According to DD-PBE0 on HSE06 geometries, the N(O)-Na(Mg) associate in MgO (Fm-3m, No. 225) (charge +1, spin 1/2, about Cs symmetry, nucleus: Mg with 5 O at 1.93 to 2.15 Å and 1 N at 1.97 Å, 1.97 Å from the atom with the most spin) (remark: this charge is never the stable one) has a quadrupole coupling eQVzz/h of ²⁵Mg of 10.7 MHz and a net spin on the atom (in its Voronoi cell) of -0.003 electrons.
According to DD-PBE0 on HSE06 geometries, the Mg(In)-Sn(In) associate in bixbyite In2O3 (Ia-3, No. 206) (charge +1, spin 1/2, on the In site with 6 O at a mean 2.18 Å and the In site with 6 O at a mean 2.19 Å, about C1 symmetry, nucleus: Mg with 6 O at 2.09 to 2.24 Å, part of the defect, 2.09 Å from the atom with the most spin) has a quadrupole coupling eQVzz/h of ²⁵Mg of 5.28 MHz and a net spin on the atom (in its Voronoi cell) of -0.008 electrons.
At the PBEsol on HSE06 geometries level, the Mg(Si)-P(Si) associate in β-Si3N4 (charge +1, spin 1, about C1 symmetry, nucleus: Mg with 4 N at 1.91 to 1.98 Å, part of the defect, 1.98 Å from the atom with the most spin) shows a quadrupole coupling eQVzz/h of ²⁵Mg of 3.66 MHz and a net spin on the atom (in its Voronoi cell) of -0.001 electrons.
According to PBEsol on HSE06 geometries, the B(Si)-Mg(Si) associate in 4H-SiC (4H polytype, charge -1, spin 1, on the quasi-cubic site of Si and the quasi-cubic site of Si, about C1 symmetry, nucleus: Mg with 4 C at 2.08 to 2.16 Å, part of the defect, 2.16 Å from the atom with the most spin) (remark: the ground state is unsure) has a quadrupole coupling eQVzz/h of ²⁵Mg of -9.57 MHz and a net spin on the atom (in its Voronoi cell) of 0.093 electrons.
According to HSE, Mg on Al's site next to Si on Al's site in wurtzite AlN (P63mc) (charge +1, spin 1/2, about C1 symmetry, nucleus: Mg with 4 N at 1.98 to 2.24 Å, part of the defect, 2.24 Å from the atom with the most spin) has a quadrupole coupling eQVzz/h of ²⁵Mg of 21.7 MHz, a field-gradient asymmetry η of 0.26, a net spin on the atom (in its Voronoi cell) of 0.024 electrons, a net s spin on the atom (in its PAW sphere) of -0.004 electrons, a net p spin on the atom (in its PAW sphere) of 0.006 electrons and a net d spin on the atom (in its PAW sphere) of 0.005 electrons.
At the r2SCAN on HSE06 geometries level, Mg on Al's site next to Zn on Al's site in alpha-Al2O3 (R-3c) (charge +1, spin 3/2, about C1 symmetry, nucleus: Mg with 6 O at 1.93 to 2.33 Å, part of the defect, 2.33 Å from the atom with the most spin) shows a quadrupole coupling eQVzz/h of ²⁵Mg of 11.4 MHz and a net spin on the atom (in its Voronoi cell) of 0.004 electrons.
According to HSE, Mg on Ga's site next to Mg on Ga's site in wurtzite GaN (P63mc) (charge -1, spin 1/2, about Cs symmetry, nucleus: Mg with 4 N at 2.01 to 2.10 Å, part of the defect, 2.1 Å from the atom with the most spin) has a quadrupole coupling eQVzz/h of ²⁵Mg of 10.8 MHz, a field-gradient asymmetry η of 0.56, a net spin on the atom (in its Voronoi cell) of 0.014 electrons, a net s spin on the atom (in its PAW sphere) of -0.002 electrons, a net p spin on the atom (in its PAW sphere) of 0.004 electrons and a net d spin on the atom (in its PAW sphere) of 0.004 electrons.
According to DD-PBE0 on HSE06 geometries, the Mg(B)-Mg(B) associate in cubic BN (charge -1, spin 1/2, about C2v symmetry, nucleus: Mg with 4 N at 1.82 to 1.86 Å, part of the defect, 1.86 Å from the atom with the most spin, mean of 2 alike) has a quadrupole coupling eQVzz/h of ²⁵Mg of 16.9 MHz and a net spin on the atom (in its Voronoi cell) of 0.016 electrons.